When Au3ZnGa3 (space group R3m) is calculated with DFT (PBEsol), the volume per atom is 17.7 Å³/atom.
We ran HSE06 hybrid DFT on In2AsP (space group Pna21) and found that its volume per atom is 27.0 Å³/atom.
We ran r2SCAN+rVV10 on In2Te4S (space group P-1) and found that its volume per atom is 33.0 Å³/atom.
When Ba3HfSn2S9 (space group P63/mmc, hexagonal) is calculated with r2SCAN meta-GGA, the volume per atom is 25.7 Å³/atom.
When K4PdAu5 (space group C2/m, monoclinic) is calculated with r2SCAN meta-GGA, the volume per atom is 26.7 Å³/atom.
We ran r2SCAN+U on GaCr(BO3)2 (space group R-3) and found that its volume per atom is 8.6 Å³/atom.
We ran r2SCAN meta-GGA on BeZrN2 (space group I-42d, tetragonal) and found that its volume per atom is 10.1 Å³/atom.
We ran r2SCAN meta-GGA on SrPd2Ge (space group R-3m, rhombohedral) and found that its volume per atom is 21.9 Å³/atom.
When Hf2(CN2)F6 (space group P42/mcm, tetragonal) is calculated with r2SCANh, the volume per atom is 15.6 Å³/atom.
When Pt4HfS6 (space group C2/m, monoclinic) is calculated with r2SCAN+D4, the volume per atom is 22.8 Å³/atom.
We ran r2SCAN+rVV10 on Li2PbSnBi4Sb2 (space group R3m) and found that its volume per atom is 30.5 Å³/atom.
We ran r2SCAN+rVV10 on ZnIrTe (space group F-43m) and found that its volume per atom is 19.1 Å³/atom.